formula & space group & case & method & median speed of heat-carrying phonons along the lowest-κ direction [km s⁻¹] & median phonon scattering time for heat-carrying modes in the direction of poorest heat conduction [ps] \\
\hline
ZnNi$_3$O$_7$ & R$\bar{3}$, no. 148 & at a temperature of 600 K & r²SCAN+U & 3.0 & 29 \\